DFT results

Q: What does r²SCAN ΔSCF on r²SCAN+rVV10 geometries give for a Hf atom (in Cl2HHfO; bonded to O and 2 Cl, and to 3 O of the surface) of the adsorbed product of the step O-HfCl3* + H2O → O-HfCl2(OH)* + HCl (earlier: HfCl4 binds at O-H and loses Cl as HCl) on hydroxylated (-111) surface of monoclinic HfO2 with 2.3 terminal and 2.3 bridging OH groups per nm² (0.76 nm⁻² coverage) (remark: not checked against measurements; the product may have lower forms; less sure for a transition metal in a compound)?
A: The Hf 4f7/2 XPS peak shift in binding energy, referenced to Hf with 4 bonded Cl neighbours in HfCl4 vapour is -2.41 eV, the initial-state component of the Hf 4f7/2 binding energy shift with respect to Hf coordinated by 4 Cl atoms in gaseous HfCl4 is -1.34 eV and the final-state contribution to the Hf 4f7/2 core-level shift relative to Hf bonded to 4 Cl in gas-phase HfCl4 is -1.07 eV.